First-principles data

At the DD-PBE0 on HSE06 geometries level, Fe on Ga's site next to Zn on Ga's site in beta-Ga2O3 [C2/m] (charge +2, spin 3, on the Ga site with 4 O at a mean 1.84 Å and the Ga site with 6 O at a mean 2.00 Å, about C1 symmetry, nucleus: O with 3 Ga at 1.86 to 2.02 Å, 6.53 Å from the atom with the most spin) (remark: the ground state is unsure) shows an isotropic ¹⁷O hyperfine coupling a of -8.52 MHz, an axial ¹⁷O hyperfine coupling b (A∥ = a + 2b) of -6.12 MHz, a quadrupole coupling eQVzz/h of ¹⁷O of 1.55 MHz and a net spin on the atom (in its Voronoi cell) of 0.214 electrons.
According to PBEsol on HSE06 geometries, a Si dopant on a Hf site adjacent to a Si dopant on a Hf site in o-hafnia [Pca2₁, No. 29] (charge +1, spin 1/2, about C1 symmetry, nucleus: O with 1 Si at 1.81 Å and 2 Hf at 2.32 to 2.65 Å, with the most spin) (remark: a lower, rearranged state exists; the electron may be partly the host's own) has an isotropic ¹⁷O hyperfine coupling a of -27.8 MHz, an axial ¹⁷O hyperfine coupling b (A∥ = a + 2b) of -89.7 MHz, a quadrupole coupling eQVzz/h of ¹⁷O of -7.16 MHz and a net spin on the atom (in its Voronoi cell) of 0.572 electrons.
At the HSE06 level, Re on Si's site in α-quartz SiO2 [P3221] (charge +1, spin 1, about C2 symmetry, nucleus: O with 1 Si at 1.66 Å and 1 Re at 1.82 Å, 1.82 Å from the atom with the most spin, mean of 2 alike) shows an isotropic ¹⁷O hyperfine coupling a of -4.51 MHz, an axial ¹⁷O hyperfine coupling b (A∥ = a + 2b) of 5.66 MHz, a quadrupole coupling eQVzz/h of ¹⁷O of -4.92 MHz, a field-gradient asymmetry η of 0.35, a net spin on the atom (in its Voronoi cell) of 0.131 electrons and a net s spin on the atom (in its PAW sphere) of 0.001 electrons.
According to DD-PBE0 on HSE06 geometries, Ga on Hf's site next to Ga on Hf's site in HfZrO4 [Pc] (polar orthorhombic phase, Hf and Zr in alternate (001) planes, charge -1, spin 1/2, about C1 symmetry, nucleus: O with 2 Hf at 2.04 to 2.14 Å and 1 Zr at 2.15 Å, 4.92 Å from the atom with the most spin) (remark: this charge is never the stable one) has an isotropic ¹⁷O hyperfine coupling a of -3.30 MHz, an axial ¹⁷O hyperfine coupling b (A∥ = a + 2b) of -3.15 MHz, a quadrupole coupling eQVzz/h of ¹⁷O of 1.35 MHz and a net spin on the atom (in its Voronoi cell) of 0.018 electrons.
At the PBEsol on HSE06 geometries level, a Tc dopant on an Al site in sapphire (aluminum oxide) (charge -1, spin 1/2, about C3 symmetry, nucleus: O with 3 Al at 1.81 to 1.98 Å and 1 Tc at 2.10 Å, 2.1 Å from the atom with the most spin, mean of 3 alike) shows an isotropic ¹⁷O hyperfine coupling a of -0.80 MHz, an axial ¹⁷O hyperfine coupling b (A∥ = a + 2b) of -3.57 MHz, a quadrupole coupling eQVzz/h of ¹⁷O of 2.34 MHz and a net spin on the atom (in its Voronoi cell) of 0.026 electrons.
According to HSE06, an Ag dopant on a Zr site in baddeleyite (zirconium dioxide) (charge +2, spin 1/2, about C1 symmetry, nucleus: O with 1 Ag at 2.02 Å and 2 Zr at 2.18 to 2.26 Å, 2.63 Å from the atom with the most spin) (remark: a lower, rearranged state exists) has an isotropic ¹⁷O hyperfine coupling a of -7.71 MHz, an axial ¹⁷O hyperfine coupling b (A∥ = a + 2b) of -8.08 MHz, a quadrupole coupling eQVzz/h of ¹⁷O of -11.8 MHz, a field-gradient asymmetry η of 0.35, a net spin on the atom (in its Voronoi cell) of 0.048 electrons and a net s spin on the atom (in its PAW sphere) of 0.001 electrons.
According to r2SCAN on HSE06 geometries, a Rh dopant on a Mg site in magnesia (charge -1, spin 1, about Oh symmetry, nucleus: O with 5 Mg at 1.97 to 2.09 Å and 1 Rh at 2.28 Å, 2.28 Å from the atom with the most spin, mean of 6 alike) (remark: in a test radical the isotropic part was over 25% off the all-electron value) has an isotropic ¹⁷O hyperfine coupling a of -32.1 MHz and an axial ¹⁷O hyperfine coupling b (A∥ = a + 2b) of -5.59 MHz.
At the HSE06 level, a Hf dopant on an Y site adjacent to a Hf dopant on an Y site in C-type yttria (charge -1, spin 1/2, on the Y site with 6 O at a mean 2.28 Å and the Y site with 6 O at a mean 2.28 Å, about C1 symmetry, nucleus: O with 4 Y at 2.23 to 2.34 Å, 2.27 Å from the atom with the most spin) shows an isotropic ¹⁷O hyperfine coupling a of -14.9 MHz, an axial ¹⁷O hyperfine coupling b (A∥ = a + 2b) of -2.85 MHz, a quadrupole coupling eQVzz/h of ¹⁷O of -0.68 MHz, a field-gradient asymmetry η of 0.40, a net spin on the atom (in its Voronoi cell) of 0.055 electrons and a net s spin on the atom (in its PAW sphere) of 0.002 electrons.
At the r2SCAN on HSE06 geometries level, a P dopant on a Si site in zircon-type ZrSiO₄ (charge 0, spin 1/2, about Cs symmetry, nucleus: O with 1 Si at 1.61 Å and 2 Zr at 2.19 to 2.21 Å, 2.21 Å from the atom with the most spin, mean of 2 alike) (remark: this charge is never the stable one; in a test radical the isotropic part was over 25% off the all-electron value) shows an isotropic ¹⁷O hyperfine coupling a of 1.89 MHz and an axial ¹⁷O hyperfine coupling b (A∥ = a + 2b) of -1.07 MHz.
At the HSE06 level, a vacancy on the O sublattice adjacent to a B dopant on a Si site in zircon-type hafnium orthosilicate (charge 0, spin 1/2, about Cs symmetry, nucleus: O with 1 B at 1.39 Å and 2 Hf at 2.25 Å, 4.42 Å from the atom with the most spin) shows an isotropic ¹⁷O hyperfine coupling a of -7.35 MHz, an axial ¹⁷O hyperfine coupling b (A∥ = a + 2b) of -3.33 MHz, a quadrupole coupling eQVzz/h of ¹⁷O of 5.38 MHz, a field-gradient asymmetry η of 0.52, a net spin on the atom (in its Voronoi cell) of 0.041 electrons and a net s spin on the atom (in its PAW sphere) of 0.001 electrons.
According to r2SCAN on HSE06 geometries, Li on Zn's site next to interstitial F in InGaZnO4 [P2/m] (Ga and Zn ordered in rows, charge +1, spin 3/2, about C1 symmetry, nucleus: O with 2 Ga at 1.85 to 2.10 Å, 3.9 Å from the atom with the most spin) (remark: in a test radical the isotropic part was over 25% off the all-electron value) has an isotropic ¹⁷O hyperfine coupling a of -24.5 MHz and an axial ¹⁷O hyperfine coupling b (A∥ = a + 2b) of -27.4 MHz.
According to r2SCAN on HSE06 geometries, Zr on La's site in hexagonal La2O3 [P-3m1] (charge 0, spin 1/2, about Cs symmetry, nucleus: O with 1 Zr at 2.17 Å and 3 La at 2.47 to 2.59 Å, 2.17 Å from the atom with the most spin) (remark: this charge is never the stable one; in a test radical the isotropic part was over 25% off the all-electron value) has an isotropic ¹⁷O hyperfine coupling a of -12.0 MHz and an axial ¹⁷O hyperfine coupling b (A∥ = a + 2b) of -1.52 MHz.